Simulation summary

[PBEsol on HSE06 geometries] 4H-SiC, Nᵢ-Nᵢ, 4H polytype, charge +1, spin 1/2, about C1 symmetry, nucleus: C with 4 Si at 1.79 to 1.91 Å, 2.79 Å from the atom with the most spin (remark: this charge is never the stable one): isotropic ¹³C hyperfine coupling constant = 21.8 MHz, dipolar ¹³C hyperfine coupling constant T (A∥ = a_iso + 2T) = 3.37 MHz, ∫(ρ↑ − ρ↓) dV over the atom's Voronoi cell = 0.032 electrons
[r²SCAN on HSE06 geometries] C (Fd-3m), point defect Mg_C, charge -1, spin 1/2, about C3v symmetry, nucleus: C with 4 C at 1.52 to 1.54 Å, 3.68 Å from the atom with the most spin, mean of 3 alike (remark: in a test radical the isotropic part was over 25% off the all-electron value): isotropic ¹³C hyperfine coupling constant = 7.84 MHz, dipolar ¹³C hyperfine coupling constant T (A∥ = a_iso + 2T) = 1.63 MHz